Simulation summary

[DD-PBE0 on HSE06 geometries] w-AlN, defect pair of a Zr-on-Al substitution and an Y-on-Al substitution, charge -1, spin 1, about Cs symmetry, nucleus: Al with 4 N at 1.86 to 1.89 Å, 2.91 Å from the atom with the most spin, mean of 2 alike (remark: sensitive to the k-mesh; the isotropic part lacks core polarization): isotropic ²⁷Al HFCC = 2.41 MHz, ²⁷Al anisotropic hyperfine constant b (A∥ = a + 2b) = 0.95 MHz
[PBEsol on HSE06 geometries] α-Al2O3, Ir-on-Al substitution, charge +3, spin 3/2, about C3 symmetry, nucleus: Al with 6 O at 1.78 to 2.15 Å, 2.79 Å from the atom with the most spin (remark: the isotropic part lacks core polarization): isotropic ²⁷Al HFCC = 0.26 MHz, ²⁷Al anisotropic hyperfine constant b (A∥ = a + 2b) = 0.71 MHz